Computed values

Within HSE06, MgNi6As2P2 in Amm2 is found to have a calculated E_gap of 0.00 eV.